compound; symmetry; case; method; remark; highest phonon wavenumber at q = 0 (without LO–TO splitting) [1/cm]
Na3LuBrCl5; #1; -; DFT-HSE06; without LO-TO splitting; 263
Cu2ZrCl6; #146; -; r2SCAN+D3(BJ); without LO-TO splitting; 326
Mg2HfTiO6; #146; -0.75% uniaxial strain parallel to [0001]; DFT-PBEsol; without LO-TO splitting; 762
ScZrN2; #123; uniaxially strained by -1.5% along [110], zero transverse strain; DFT-HSE06; without LO-TO splitting; 561
Ti2IrNi3; #166; -; PET-OMat-S (machine-learned potential); without LO-TO splitting; 395
CsRbAu2O4; Amm2; at 2 GPa; DFT-r2SCAN; without LO-TO splitting; 617
Li2ZnSiS2Te2; #5; -; DFT-PBEsol; without LO-TO splitting; 502
Mg3Zn3S2Se4; #8; +2% uniaxial strain parallel to [010]; DFT-r2SCAN; without LO-TO splitting; 343